First-principles data

Sc3IrO6 (R-3), Ca substituting for Sc, 1 in 12 by hybrid DFT (HSE06) (remark: doubtful: it includes the strain energy of another functional's geometry) → substitution energy E_sub 2.9 eV
Sc6As5Se (C2/m), neutral Sc interstitial, 36-atom cell by hybrid DFT (HSE06) → average DOS within approximately ±0.4 eV of the Fermi level 0.306 states/eV per atom